formula  symmetry  system  functional  remark  magnetization M [μ_B/atom]
CoCdOS  -  slab model of the (100) surface, ~11 Å thick, indexed on the ordered crystal's axes, outermost Cd replaced by Pb  HSE06  doubtful: the cells may differ in a second way, such as a distortion that only some of them made, so their differences needn't come from the stated change  0.58
Mg4Co  C2/c  (001) surface, 15.6 Å film  PBEsol  -  0.15
Al2AgCo (11-20)  P-3m1, trigonal  8.5 Å thick film  PBEsol  -  0.18
Fe6Co  R-3m  (0001) surface, 5.7 Å film  r2SCAN  -  2.69
Tl2ReCl6  Fm-3m  (111) surface, 16.9 Å film  PBEsol  not the ground state  0.33
Ga2Co4Mn2C  -  slab model of the (101) surface, ~8 Å thick, indexed on the ordered crystal's axes, outermost Co replaced by Ni  PBEsol  -  0.80
CoRh4 (110)  I4/m, tetragonal  8.3 Å thick film  EV93  -  0.78
Al3MnY3Si2 (10-10)  P-62m, hexagonal  11.8 Å thick film  PBEsol  not the ground state  0.28
LaZrPd2Sb2  -  (11-20) film, about 9 Å thick (on the ordered crystal's own axes), with Ce for the outermost La  r2SCAN  -  0.25
MgMnBi2S4Cl2  C2/m  (010) surface, 7.7 Å film  r2SCAN+rVV10  not the ground state  0.50
ZnPt5Mn2 (100)  Pbam, orthorhombic  8.1 Å thick film  r2SCAN  -  1.19
CuCoLa2O6 (11-20)  R-3, rhombohedral  5.5 Å thick film  r2SCAN+rVV10  -  0.22
Ti5FeN6  C2/m  (010) surface, 8.9 Å film  r2SCAN  not the ground state  0.29
ordered CrTa0.5Nb0.5C2  R-3m, rhombohedral  -  HSE06  -  0.65
InMnF3  Ama2  -  r2SCAN+rVV10  not the ground state; doubtful: it relaxed to a cell whose proportions differ from the given one's by over 8%  1.00
IrLa2  -  slab model of the (10-10) surface, about 11 Å thick, with cerium in place of the outermost lanthanum  PBEsol+SOC  -  0.22